PBEsol ΔSCF on r2SCAN+rVV10 geometries run on surface-hydroxylated m-HfO2(-111) (2.3 OH_t and 2.3 OH_br per nm²), C atom (bonded to 2 H, C and Ga; one of 2 alike) of intact adsorbed GaEt3, adsorbate coverage of 0.76 per nm² (remark: its lab check passed, but had no case like this) finished: C 1s XPS binding energy referred to the vacuum level of the surface before adsorption and calibrated to a single measured peak = 288.38 eV
HSE06 ΔSCF on r2SCAN+rVV10 geometries run on clean (0001)-oriented α-Al2O3 surface, C atom (bonded to H, 2 C and Mg; C-C 1.41 to 1.42 Å, C-Mg 2.46 Å; one of 2 alike) of intact adsorbed MgCp2, adsorbate coverage of 0.73 per nm² (remark: its lab check passed, but had no case like this; partly dissociated, with a bond stretched by over 18%) finished: C 1s XPS binding energy referred to the vacuum level of the surface before adsorption and calibrated to a single measured peak = 289.37 eV
PBEsol ΔSCF on r2SCAN+rVV10 geometries run on bare Ir(111), C atom (bonded to H and 2 C, and to 2 Ir of the surface) of intact adsorbed RuCp2, coverage 0.98 per nm² (remark: its lab check passed, but had no case like this; partly dissociated, with a bond stretched by over 18%; at best metastable, as a reacted form is lower) finished: C 1s BE (vs. E_F, one-point calibration to experiment) = 284.60 eV
RPBE ΔSCF on r2SCAN+rVV10 geometries run on Al(111) (clean surface), C atom (in CH3; bonded to 3 H, and to Al of the surface) of the adsorbed product of the step SiMe3* → SiMe2* + Me* (earlier: SiMe3(NMe2) dissociates at its bond to NMe2), adsorbate coverage of 0.91 per nm² (remark: its lab check passed, but had no case like this; the product may have lower forms) finished: C 1s BE (vs. E_F, one-point calibration to experiment) = 283.53 eV
RPBE ΔSCF on r2SCAN+rVV10 geometries run on gaseous (3-aminopropyl)triethoxysilane (APTES), C atom (bonded to 2 H, O and C; one of 3 alike), molecule in vacuo finished: C 1s core-electron binding energy (CEBE) relative to vacuum after calibration to a single measured line = 291.73 eV, shift in C 1s core ionisation energy relative to carbon attached to 4 H in CH4 gas = 0.89 eV
HSE06 ΔSCF on r2SCAN+rVV10 geometries run on bare (100) face of MgO, C atom (bonded to O and W; one of 5 alike) of intact adsorbed W(CO)6, adsorbate coverage of 0.71 per nm² (remark: its lab check passed, but had no case like this) finished: C 1s XPS binding energy referred to the vacuum level of the surface before adsorption and calibrated to a single measured peak = 291.36 eV
r2SCAN ΔSCF on r2SCAN+rVV10 geometries run on bare cubic TaN(100), distorted, C atom (in CH3; bonded to 3 H, and to Ta of the surface; one of 2 alike) of reacted InMe3 (split into CH3In (on Ta) and 2 × CH3 (on Ta)), coverage 0.65 per nm² (remark: its lab check passed, but had no case like this; the thin slab distorts; the surface is metastable, as it has a lower form; the slab is probably too thin, so it may be 0.4 eV off; other products may be lower) finished: C 1s BE (vs. E_F, one-point calibration to experiment) = 283.73 eV
PBEsol ΔSCF on r2SCAN+rVV10 geometries run on Si0.5Ge0.5(100)-(2×1):H with one H per dimer atom, C atom (in C5H9O2; bonded to H and 2 C) of reacted acetylacetone (enol) (turned into C5H9O2 (with H from the slab, on Si)), adsorbate coverage of 0.82 per nm² (remark: one random arrangement of the alloy; other products may be lower) finished: C 1s XPS binding energy referred to the vacuum level of the surface before adsorption and calibrated to a single measured peak = 288.41 eV